r2SCAN+rVV10 run on hydroxylated bixbyite Y₂O₃(111) with 3.1×10¹⁴ cm⁻² bridging OH groups, reaction O-H* + MoO2Cl2 → O-MoO2Cl* + HCl (first ligand exchange), slab model with a 1.94 nm² lateral cell finished: transition-state interatomic distance of the H–Cl bond made in the reaction = 1.67 Å, transition-state interatomic distance of the Mo–O bond made in the reaction = 1.87 Å, R(O-H) in the transition-state geometry, bond broken = 1.10 Å, R(Mo-Cl) in the transition-state geometry, bond broken = 3.07 Å, lower bound on the imaginary mode frequency at the first-order saddle point = 174 1/cm